Computed values

a mean-field microkinetic model on optB88-vdW//rev-vdW-DF2 (worse than guessing on published processes) run on thermal ALD of HfSi on Si-terminated HfSi(210) (axes b < c < a) from HfCl4, then Si2Cl6, then H2, doses: 10 Pa for 2 s then 100 Pa for 10 s then 100 Pa for 10 s, with 5 s purges (remark: this model missed its lab check; some by-products' volatility is assumed; saturation is unsure, as dense layers rebuild the surface; no growth of HfSi, with solid HfCl3 favoured; that may be false, as this functional puts deposition too far uphill) finished: net growth per cycle (GPC) of Hf at 100 °C = 0.00 atoms/nm², net growth per cycle (GPC) of Si at 100 °C = -0.0071 atoms/nm², net growth per cycle (GPC) of Hf at 200 °C = 0.00 atoms/nm², net growth per cycle (GPC) of Si at 200 °C = 0.00 atoms/nm²
r2SCAN+rVV10 run on dimerized Si0.5Ge0.5(100)-(2×1) with all dimer atoms singly capped by hydrogen, etch step F2(g) → F (on the site's neighbour Si) + F (on the site's own Si), with the surface's Si-Si (the named bond) parted (the first reaction of F2 near the Si-Si back bond of (*GeH)(*Si)2SiH), near the site: one Si that starts bonded to Si at 2.35, Si at 2.36, Si at 2.40 and Ge at 2.41 Å, 1.22 nm² cell (remark: not checked against measurements; one random arrangement of the alloy) finished: reaction energy from separated reactants to product = -7.06 eV
RPBE//rev-vdW-DF2 run on reaction AlH2(N(CH3)2)* → AlH2* + N(CH3)2* on Al/Cu-terminated η2-CuAl(001) (axes b < c < a) finished: forward activation barrier from the adsorbed reactant = 0.99 eV, apparent activation barrier, referenced to the gas-phase reactant = -0.62 eV
r2SCAN run on Pd2Si [P-62m, No. 189], Fe_Pd, lowest of the nonequivalent sites, elemental-reference or zero-vacancy-energy bounds for the rich limits, equilibrium with other compounds disregarded (remark: not checked against measurements) finished: heat of solution of bulk iron at the Pd-rich limit = 1.21 eV, heat of solution of bulk iron at the Si-rich limit = 0.18 eV
r2SCAN run on β-Si3N4 [P6_3/m, No. 176], H_i–O_N center, on N bonded to 3 Si at 1.73 Å on average, magnetization 0 μB per cell at charge +2 and 1 μB per cell at charge +1 (remark: one charge is never the lowest (negative U); the pair isn't bound at some charges) finished: ΔQ in the one-dimensional configuration coordinate diagram (+2/+1) = 3.15 amu^½ Å, largest single-atom relaxation between charge states +2 and +1 = 0.51 Å
DD-PBE0 run on interstitial O in amorphous In-Ga-Zn oxide (In:Ga:Zn = 1:1:2), mean over sites (remark: a learned potential made the glass; not checked against measurements; it may sooner change its charge at some sites; a lower hop is often missed) finished: lowest single-hop barrier (charge -2, the spare oxide ion moves on) = 0.91 eV
r2SCAN ΔSCF on r2SCAN+rVV10 geometries run on adsorbate-free Ni(111), surface Ni atom (bonded to H and 9 Ni; level with the adsorbate-free surface's top heavy atom; one of 2 alike) beside reacted EtSH (split into C2H5S (on Ni) and H (on Ni)), surface concentration Γ = 1.20 nm⁻² (remark: its lab check passed, but had no case like this; its calibration, in a metal, may not carry over; other products may be lower; about the mean of a spin-split line) finished: Ni 2p3/2 core-level binding energy relative to E_F (calibrated against one experimental peak) = 851.95 eV
r2SCAN run on rearranged form of amorphous Al2O3 with OH, then modified (OH replaced by Cl: 5.4 per nm²), recoil ejection of AlCl from the surface, kick along the outward normal to the group fragment of 1 Al and 1 Cl as a whole with ligands that it shared with its neighbours, which has 3 Al-O and 1 Cl-Al bonds to the surface and whose Al lies 3.80 Å below the highest atom, 1.11 nm² cell at 0 K (remark: a learned potential made the glass) finished: mean partial charge from Bader analysis on the oxygen attached to it before momentum transfer = -1.66 e
rev-vdW-DF2 run on AlH2F on Al-terminated ZrAl3(110) with the ZrAl₃-type (D0₂₃) structure finished: minimum Al-Al bond length between adsorbate and surface = 2.70 Å, shortest Al–Zr bond length between adsorbate and surface = 2.90 Å, shortest F–Al bond length between adsorbate and surface = 1.89 Å, shortest H–Al bond length between adsorbate and surface = 1.74 Å, intramolecular Al–F bond length of the adsorbed species = 1.86 Å, max. Al-H bond length (adsorbate) = 1.83 Å
r2SCAN+rVV10 run on mono-H-terminated diamond(100)-(2×1) with one H per dimer atom, etch step (*C)2(*CH)CH + HF(g) + HF(g) → (*C)2(*CH)CF + HF(g) + H2(g) (HF replacing H, with a second HF as the proton's relay), periodic slab with a lateral area of 1.01 nm² (remark: the saddle may be that of another motion) finished: ΔZPE‡ (relative to the adsorbed state) = -0.28 eV, transition-state ZPVE relative to that of the separated reactants = -0.17 eV
r2SCAN run on amorphous oxide of Ga and Zn in the atomic ratio 1:5, Zn atom (neighbours O at 1.79, 1.82 and 2.11 Å; nearest metal Zn at 3.02 Å; 2.32 Å from the defect) at an O vacancy (charge +2; the missing O was bonded to 5 Zn; nearest metals Zn at 2.3 Å, Zn at 2.3 Å, Zn at 2.4 Å, Zn at 2.6 Å and Zn at 2.7 Å) (remark: not checked against measurements; a learned potential made the glass; includes a lasting rearrangement of the glass; without the cell's charged background, about 0.2 eV higher per unit of positive charge; with the core hole its sign may differ) finished: ΔE_B(Zn 1s, initial state) with respect to the pristine-film Zn average = 1.33 eV, initial-state zinc 1s core-electron binding energy minus that of the same atom without the defect = 1.15 eV
PBE0-D3(BJ)/SMD//B3LYP-D4 with 12 explicit outer waters run on ligand exchange [Pt(OH)4(H2O)2] + C2H5NO2 → [Pt(C2H4NO2)(OH)3(H2O)] + 2 H2O in water, ligand, in any protonation state: glycinate (remark: not checked against measurements, and ωB97M-V/SMD's mean absolute error on binding constants is 2.5 log units) finished: base-10 logarithm of the equilibrium constant at 25 °C = 12.0
r2SCAN run on InAs [F-43m, No. 216], [111] tensile test at a constant confining pressure of 4 GPa, other stresses relaxed, stress and strain measured from the hydrostatically compressed state finished: length of the most stretched In–As bond at 23.8% tensile strain = 3.139 Å, length of the most stretched In–As bond at 25% tensile strain = 3.214 Å
harmonic transition-state theory on rev-vdW-DF2 run on reaction Ni(tmeda)(CH3)Cl* + H* → Ni(tmeda)Cl* + CH4* on Al-terminated NiAl(100), tmeda: tetramethylethylenediamine (remark: this method missed its lab check on barriers) finished: common logarithm of the rate constant of the back reaction in s⁻¹ per site, at 300 °C and unit coverages = -4.3
r2SCAN ΔSCF on r2SCAN+rVV10 geometries run on clean (111)-oriented Cu2O surface, F atom (in C2F3O2; bonded to C; one of 3 alike) of reacted CF3COOH (split into C2F3O2 (on Cu) and H (on O)), surface concentration Γ = 0.81 nm⁻² (remark: not checked against measurements; another termination may be more stable; the surface is metastable, as it has a lower form; includes a rearrangement of the slab; other products may be lower) finished: initial-state component of the F 1s binding energy shift with respect to F bound to C in gaseous CF3COOH = -0.59 eV
HSE06 on r2SCAN geometries run on amorphous In-Ga-Zn-O (In:Ga:Zn = 2:1:2), In atom (bonded to 5 O and 1 H; to 6 O without the defect; 2.22 Å from the defect) at an O vacancy holding two H (charge 0; as two H on metals; the missing O was bonded to 3 In and 1 Zn; nearest metals In at 2.0 Å, Zn at 2.1 Å, In at 2.2 Å, In at 2.3 Å and Zn at 3.6 Å) (remark: such values missed their lab check, which had only other elements; a learned potential made the glass) finished: ¹¹⁵In quadrupolar coupling constant C_Q = 200 MHz